Simulation summary

| Crystal | Symmetry | Case | Method | Remark | Result |
|---|---|---|---|---|---|
| Fm-3m PbS (110) contacted by Fm-3m YB12 (110) | - | - | r²SCAN+rVV10 with HSE06 band edges | this method failed a lab check: a barrier's change between two metals on one substrate | ΦBp 0.713 eV |
| MnN4Ti3 | Pm-3m | - | r2SCAN | - | modulus of elasticity in shear 181 GPa; elastic modulus 442 GPa |
| Fd-3m MgCu2(100) on P42/mnm SnO2(100) | - | - | r²SCAN+rVV10 | - | shortest nearest-neighbour distance across the interface 1.91 Å; interface dipole barrier -2.34 eV |
| P21/c MoO2(10-1) on Fm-3m Na2Te(110), fit 2 | - | - | r²SCAN+rVV10 | this method failed a lab check: work of separation | work of separation 0.586 J/m^2 |
| Er3Si5 on CdS(000-1) | - | - | r²SCAN with HSE06 band edges | this method failed a lab check: a barrier's change between two contacts on one III–V crystal; this method failed a lab check: a barrier's change between two nitrides or other such compounds on Si or Ge; 4f levels left out | ΦBn -0.145 eV; ΦBp 2.31 eV |
| double-layer Mg(OH)2 | - | - | r²SCAN+rVV10 | this method failed a lab check: normal stiffness | interlayer normal stiffness 172 GPa/nm |
| InxGa1−xAs (x = 0.8125)/AlAs1−xSbx (x = 0.625) heterojunction grown on InAs(001) | - | - | HSE06 with spin–orbit coupling | - | ΔEc (second layer relative to the first layer) 1.11 eV; ΔEv (first layer relative to the second layer) -0.0122 eV; calculated band gap Eg of the first layer 0.262 eV; calculated band gap Eg of the second layer 1.36 eV |
| F-43m CdSe (100)/Pm-3m KZnF3 (100) interface | - | - | r²SCAN+rVV10 | - | work of separation 0.553 J/m^2; shortest nearest-neighbour distance across the interface 2.35 Å; interface dipole barrier 0.444 eV |
| Pm-3m ScPt3(100) on Fm-3m NaCl(100) | - | - | r²SCAN+rVV10 | - | shortest nearest-neighbour distance across the interface 2.66 Å; interface dipole barrier 1.86 eV |
| R-3m CaGa2As2 (10-14) deposited on P-3m1 AgScSe2 (10-12) | - | - | r²SCAN+rVV10 with HSE06 band edges | - | ΔEv (film relative to the substrate) 1.44 eV; ΔEc (film relative to the substrate) 0.489 eV |
| Fm-3m SrCl2 (111)/P63/mmc LaSeF (0001) interface | - | - | r²SCAN+rVV10 | - | work of separation 0.480 J/m^2; shortest nearest-neighbour distance across the interface 2.44 Å; interface dipole barrier 0.467 eV |
| P42/mnm TiO2 (110) contacted by Pnma CoB (001) | - | - | r²SCAN+rVV10 with HSE06 band edges | this method failed a lab check: a barrier's change between two metals on one substrate | ΦBn 0.410 eV; ΦBp 2.96 eV |
| P63mc GaN (10-10) deposited on P63/mmc GaS (0001) | - | - | r²SCAN+rVV10 with HSE06 band edges | - | ΔEv (film relative to the substrate) -0.291 eV; ΔEc (film relative to the substrate) 0.631 eV |
| Ca4Sn3Ge | Pmm2 | (001) surface | r2SCAN | - | E_surf 0.44 J/m^2 |
| P4/nmm BiOCl (001) deposited on Fm-3m BaTe (100) | - | - | r²SCAN+rVV10 with HSE06 band edges | - | ΔEv (film relative to the substrate) -3.58 eV; ΔEc (film relative to the substrate) -2.26 eV |
| Be5Zn7P8 | P-4m2 | - | r2SCAN | - | enthalpy of formation -0.27 eV/atom |